First-principles data

HSE06 gives KCdCrBr₆ (space group P312) (-1% (0001) biaxial strain) a mean atomic volume of 33.5 A^3/atom.
PBEsol gives NbV₂As (space group Cmcm) (at the lattice parameters of NbV₂P) a DOS near E_F (about ±0.2 eV) of 0.666 states/eV per atom.